formula & space group & functional & magnetization M [μB per atom] \\
\hline
CuGe₂As₃ & Cc, monoclinic & DFT (PBEsol) & 0.00 \\
Zn₂BaO₃ & Immm, orthorhombic & vdW-DF3-opt2 & 0.00 \\